Simulation summary

When the point defect Ni_Ga in 2H β-GaSe (site fraction 1/16) is calculated with rev-vdW-DF2 (remark: doubtful: the moment doesn't fit the electron count, so bands are partly filled on this k-mesh), the total spin magnetic moment of the cell is 0.713 Bohr magnetons and the largest atomic spin magnetic moment is 0.454 Bohr magnetons.
We ran PBEsol+SOC on CeCuOTe(100) surface (space group No. 129) (thickness t = 4.0 Å) and found that its calculated band gap is 0.00 eV.